Compound & Symmetry & Case & Method & Remark & Result & measured \\
\hline
MgSn$_{3}$O$_{4}$ & #99 & - & optB88-vdW & - & enthalpy of formation -1.78 eV atom⁻¹ & - \\
Tl$_{2}$SbCl & #187 & - & PET-OMAD-S (machine-learned potential) & doubtful: it includes the strain energy of another functional's geometry & enthalpy of formation -0.21 eV atom⁻¹ & - \\
W$_{4}$Ti & #166 & - & PET-OMAD-S (machine-learned potential) & - & lowest Γ-point phonon frequency excluding acoustic modes (imaginary reported as negative) 151.2 1/cm & - \\
Pd$_{5}$NiTe$_{6}$ & #164 & ε_[0001] = -1.5%, uniaxial & MS2 & - & calculated band gap E$_{g}$ 0.00 eV & - \\
ScGaO3 & R3c & on the lattice of ScAlO3 & GGA-PBEsol & - & directional harmonic mean hole mass ⟨1/m$_{h}$*⟩⁻¹ 1.907 m₀ & - \\
Pd3Nb2Se8 & Pbam & - & r2SCAN+rVV10 & - & effective mass of electrons 0.60 m₀ & - \\
buetschliite (K$_{2}$CaC$_{2}$O$_{6}$) & - & (10$\bar{1}$0) biaxial strain, ε = -3% & DFT-LDA & - & strain energy 9.021 meV/atom; average in-plane stress (tensile positive) -3.938 GPa & - \\
Pb$_{6}$SSe$_{5}$ & #12 & - & PW91 & - & enthalpy of formation -0.64 eV atom⁻¹ & - \\
SbAlPAs & #156 & - & MACE-MPA-0 (machine-learned potential) & - & lowest Γ-point phonon frequency excluding acoustic modes (imaginary reported as negative) 42.03 1/cm & - \\
tin nitride (Sn$_{3}$N$_{4}$) & #159 & - & mBJ & - & effective mass of electrons 0.19 m₀ & - \\
Cu$_{2}$InScO$_{4}$ & #162 & - & GGA-PBE & - & calculated minimum direct band gap 1.231 eV & - \\
ordered Si$_{0.125}$Ge$_{0.875}$ & #215 & - & GGA-PBEsol & - & a-axis lattice constant 5.652 angstrom; D$_{calc}$ 4.934 g/cm3; average nearest-neighbor distance 2.433 angstrom & - \\
HfTi2O6 & C222 & - & GGA-PBE & - & D$_{calc}$ 3.157 g/cm3; average nearest-neighbor distance 1.835 angstrom; a-axis lattice constant 5.813 angstrom; unit cell dimension b 10.34 angstrom; unit-cell parameter c 6.477 angstrom; average of the 4 shortest interatomic distances from the Hf site 1.950 angstrom & - \\
Cd$_{3}$Se$_{2}$Te & #156 & 33% unlike-species pairs, P3m1 ordering & PBE0@PBE & - & calculated band gap E$_{g}$ 1.50 eV & - \\
CdMg$_{4}$STe$_{4}$ & #44 & - & MACE-MPA-0+D3(BJ) (machine-learned potential) & - & cell volume per atom 31.2 Å^3/atom & - \\
TiWN & P31m & +1.2% biaxial strain in the (0001) plane & DFT-LDA & - & calculated band gap E$_{g}$ 0.00 eV & - \\
Co$_{2}$PtNiSi$_{4}$ & #6 & - & vdW-DF-C09 & - & density of states N(E) averaged over approximately E$_{F}$ ± 0.2 eV 0.315 states/eV per atom & - \\
ordered Zr$_{0.2}$Ti$_{0.8}$N & #12 & ε_[010] = -3%, uniaxial & r²SCAN & - & calculated band gap E$_{g}$ 0.00 eV & - \\
gallium phosphide (GaP) & #166 & (11$\bar{2}$0) biaxial strain, ε = -1% & GGA-PBEsol & doubtful & static dielectric constant 13.6 & unstrained GaP (zincblende, F-43m): static permittivity = 11.1 (300 K) \\
cubic antimony(III) oxide & - & - & CHGNet 0.3.0+D3(BJ) (machine-learned potential) & - & lowest Γ-point phonon frequency excluding acoustic modes (imaginary reported as negative) 40.72 1/cm & - \\
Ba2AlTaO6 & P4/mmm & - & DFT-LDA & - & lowest Γ-point phonon frequency excluding acoustic modes (imaginary reported as negative) 111.7 1/cm & - \\
SrAl$_{2}$ZrO$_{6}$ & #44 & at 6 GPa & GGA-PBE & doubtful & directional harmonic mean hole mass ⟨1/m$_{h}$*⟩⁻¹ 1.374 m₀ & - \\
RbNa$_{3}$Mn$_{2}$F$_{12}$ & #115 & - & PBE+U & - & total magnetic moment per atom 0.33 μB per atom & - \\
rutile germania & #136 & (001) biaxial strain, ε = -1% & RPBE & - & effective mass of electrons 0.16 m₀ & - \\
ordered Sc$_{0.875}$Al$_{0.125}$N & #42 & - & MACE-MPA-0+D3(BJ) (machine-learned potential) & - & enthalpy of formation -1.87 eV atom⁻¹ & - \\
VTi$_{3}$Si$_{4}$ & #47 & - & MACE-MPA-0 (machine-learned potential) & - & cell volume per atom 14.0 Å^3/atom & - \\
Sn$_{4}$S$_{3}$Se$_{4}$Te & #156 & ε_[0001] = +1.5%, uniaxial & rev-vdW-DF2 & - & cell volume per atom 26.0 Å^3/atom & - \\
AgCuGa$_{2}$Se$_{4}$ & #82 & (001) biaxial strain, ε = -2% & PET-MAD-S 1.6 (machine-learned potential) & - & strain energy 3.749 meV/atom; average in-plane stress (tensile positive) -1.306 GPa & - \\
VCr2AlO6 & R3 & -2% biaxial strain in the (0001) plane & HSEsol & not the ground state & total magnetic moment per atom 0.80 μB per atom & - \\
Li$_{2}$NiHfS$_{4}$ & #10 & - & GGA-PBE & - & bulk modulus 50 GPa & - \\
tantalum diselenide (TaSe$_{2}$) & #205 & - & PBE+D3(BJ) & - & D$_{calc}$ 8.888 g/cm3; average nearest-neighbor distance 2.596 angstrom; a-axis lattice constant 6.327 angstrom; d$_{min}$(Ta–any atom) 2.596 angstrom & TaSe2 (α): density = 8.6 g/cm³ \\
MgVPCl & P4/mmm & -2.25% biaxial strain in the (001) plane & GGA-PBE & - & strain perpendicular to the (001) plane 0.565 % & - \\